Simulation summary

With HSE06, we obtain for Ba8SrCa3N4Bi4 (No. 139) a calculated band gap of 0.16 eV.
Calculations on the Li_Cu defect (site 5 of 6) in CoCu6Al3 (No. 156) (x_Li = 16.7%) with r2SCAN yield a unit-cell parameter a of 2.670 Å, a c-axis length of 20.75 Å, a mean distance between the dopant and its 12 nearest neighbours of 2.690 Å and a volume change per atom of 2.662 %.
Calculations on Hf2TiGe2 (P4/mbm) with PBEsol yield a bulk modulus of 145 GPa.
Calculations on the Cr_Co defect in MnCo2Ge (No. 225) (1 out of 16) with PBEsol (remark: doubtful) yield a unit-cell parameter a of 5.661 Å, a mean distance between the dopant and its 8 nearest neighbours of 2.469 Å and a volume change per atom of 0.400 %.
Calculations on the Bi_Ge defect in Zn2GeO4 (No. 141) (1 out of 4) with PBEsol yield a substitutional energy of 2.84 eV.
With HSEsol+SOC, we obtain for the Ga_B defect (site 4 of 4) in W3CrB4 (No. 1) (1 out of 16) a density of states N(E) averaged over approximately EF ± 0.4 eV of 0.297 states/eV per atom.
Calculations on the B_Ga defect in InGa2Al3P6 (No. 1) (1 out of 6) with PET-OMat-S (machine-learned potential) yield a substitutional energy of 1.12 eV.
Calculations on the Sn_i^0 defect in SnPtS4 (No. 164) (36-atom supercell) with LDA yield a net spin magnetization integrated over the cell of 0.001 μB and a maximum atom-resolved spin moment of 0.000 μB.
Calculations on the NbW2Mo3 (010) surface (No. 65) (19.0 Å thin film) with r2SCAN yield a mean nearest-neighbour distance of 2.701 Å, a slab thickness d between the centres of the outermost atoms of 17.21 Å and a shortest interatomic distance of 2.625 Å.
With r2SCAN, we obtain for OsGa2 (Fddd) a formation energy of -0.20 eV atom⁻¹.
Calculations on Ta8Ag (No. 139) with EAM (force field) yield a bulk modulus of 171 GPa.
With HSE06, we obtain for the Pb5S3Se2 (110) surface (No. 139) (6.0 Å thin film) a calculated band gap of 2.06 eV.